Computed values

crystal & space group & system & method & remark & result \\
\hline
orthorhombic ZnTbCsSe3 & Cmcm, orthorhombic & Cs-on-Tb antisite (CsTb) & HSE06 & further charges may be stable; 4f levels left out & (-2/0) defect level above the top of the valence band 1.01 eV; (-2/0) defect level below the bottom of the conduction band 1.97 eV \\
monoclinic GeSb4S7 & P21/m, monoclinic & Ho substituting for Sb (HoSb), 2e site (0.85, 0.25, 0.45) & HSE06 & 4f levels left out & (0/+2) defect level above the top of the valence band 0.16 eV; (0/+2) defect level below the bottom of the conduction band 1.47 eV; (-2/0) defect level above the top of the valence band 1.56 eV; (-2/0) defect level below the bottom of the conduction band 0.07 eV \\
trigonal Ca2SrSe3 & P-3m1, trigonal & Br substituting for Se (BrSe), site 1b, x/a = 0, y/b = 0, z/c = 0.5 & HSE06 & - & (0/+1) defect level above the top of the valence band 2.92 eV; (0/+1) defect level below the bottom of the conduction band 0.05 eV \\
weberite-type TaY3O7 & C2221, orthorhombic & Mg substituting for Y (MgY), Wyckoff position 8c at (0.23, 0.27, 0.26) & r2SCAN with HSE06 band edges & further charges may be stable & (+2/+3) defect level above the top of the valence band 0.55 eV; (+2/+3) defect level below the bottom of the conduction band 4.59 eV; (+1/+2) defect level above the top of the valence band 0.99 eV; (+1/+2) defect level below the bottom of the conduction band 4.15 eV; (-1/+1) defect level above the top of the valence band 1.06 eV; (-1/+1) defect level below the bottom of the conduction band 4.09 eV \\
monoclinic HfLi2O3 & C2/c, monoclinic & interstitial Li (Li_i) & r2SCAN with HSE06 band edges & further charges may be stable & (0/+1) defect level above the top of the valence band 5.48 eV; (0/+1) defect level below the bottom of the conduction band 0.54 eV \\
orthorhombic Ba3Sb2O & Pbam, orthorhombic & N substituting for O (NO) & HSE06 & - & (-1/0) defect level above the top of the valence band 0.47 eV; (-1/0) defect level below the bottom of the conduction band 0.48 eV \\
monoclinic CuBSeS & Cc, monoclinic & Mg substituting for Cu (MgCu) & r2SCAN with HSE06 band edges & - & (-1/+1) defect level above the top of the valence band 1.94 eV; (-1/+1) defect level below the bottom of the conduction band 0.44 eV \\
Al2SiO5 & Pnnm & interstitial O & HSE06 & - & (-2/-1) defect level above the top of the valence band 3.82 eV; (-2/-1) defect level below the bottom of the conduction band 3.01 eV \\